First-principles data

At the HISS level, MnTiBa₂O₆ (Fm3̄m, no. 225) (with the lattice vectors of Ba₂ZrMnO₆) shows a largest local magnetic moment (spin contribution) of 2.944 μ_B.
According to PBEsol, zinc oxide (P3m1, no. 156) (+2.4% biaxial strain in (0001), no Poisson relaxation) has a lowest zone-center optical phonon frequency (negative if imaginary) of 59.02 cm⁻¹.